Calculated properties

[r2SCAN] HfNbC2 (hafnium niobium carbide) (P-3m1) (remark: without LO-TO splitting): maximum zone-center phonon frequency (no LO-TO splitting) = 647 1/cm
[PET-OMAD-S (machine-learned potential)] Na3Y2LuS6 (C2/m): volume per atom = 21.8 Å3/atom